Q: What does PET-MAD-S 1.6+D3(BJ) (machine-learned potential) give for W2SSe2Te [#156] (P3m1 order with 5% unlike pairs)?
A: The energy relative to the P3m1 order with 0% unlike pairs is 0.494 meV/atom.